Calculated properties

[PBEsol] ScCaAs in P4/nmm (remark: doubtful): phonon-limited in-plane resistivity ρ_ab at 300 K = 77.52 uOhm cm, phonon-limited electrical resistivity ρ_c at 300 K = 124.3 uOhm cm, dimensionless electron–phonon coupling λ_el-ph = 0.569, electron mean free path λ (300 K) = 3.819 nm
[PBEsol] PdAg in I41/amd: phonon-limited in-plane resistivity ρ_ab at 300 K = 2.518 uOhm cm, phonon-limited electrical resistivity ρ_c at 300 K = 3.695 uOhm cm, dimensionless electron–phonon coupling λ_el-ph = 0.053, electron mean free path λ (300 K) = 65.80 nm